DFT results

The Ca<sub>Lu</sub> defect in fergusonite lutetium tantalate [C2/c, no. 15] (site fraction 1/4) was studied in DFT-PBE, where its a equals 7.024 angstrom, its unit-cell parameter b equals 10.93 angstrom, its c equals 5.073 angstrom, its mean distance between the dopant and its 8 nearest neighbours equals 2.423 angstrom and its volumetric strain based on volume per atom equals 1.956 %. Within PET-OMat-S (machine-learned potential), monoclinic Cd₆SeSTe₄ [#8] is found to have a formation energy of -0.50 eV/atom. Within DFT-PBEsol, the (100) surface plane of calcium diantimonide (CaSb<sub>2</sub>) [Cmcm, no. 63] (d<sub>slab</sub> = 4.6 Å) is found to have an IP of 3.88 eV. Within DFT-PBEsol, As<sub>2</sub>Ga<sub>2</sub>In<sub>3</sub>P<sub>3</sub> [Cm, no. 8] is found to have a calculated band gap of 0.00 eV.